Computed values

Compound  System  Method  Remark  Ionization energy [eV]
Sn$_3$S$_4$Se$_2$  $\mathrm{S_{Se}}^{0}$ in a sheet, 36-atom cell  DFT-PBEsol  doubtful  6.32